{"formula": "Be-doped rock-salt MgO (1 Be replacing Mg in 16 formula units)", "case": "(001) film clamped to the lattice of NbN, space group Cm, pseudocubic axes a ≤ b", "xc": "r2SCAN+rVV10", "remark": "not checked against measurements; includes local shifts around the defects", "average polar displacement of Mg along a [Å]": 0.031, "mean polar off-centring of magnesium along the b axis [Å]": 0.031, "mean polar off-centring of magnesium along the c axis [Å]": 0.011, "ionic polarisation using formal charges [μC cm⁻²]": 14.6}